crystal	space group	functional	result
orthorhombic Ti3Cu4Al2	Cmcm	r²SCAN	volume per atom 14.1 Å³/atom
LiNi5Ge3	P63/mcm	r²SCAN	net magnetic moment μ 0.00 μ_B/atom